Computed values

Mg3Ni2Ga (space group Fd-3m), Mg_Ni (q = 0), 24-atom supercell, referenced to the pure elements by HSE06 hybrid DFT (remark: doubtful: it includes the strain energy of another functional's geometry) → defect formation energy 1.20 eV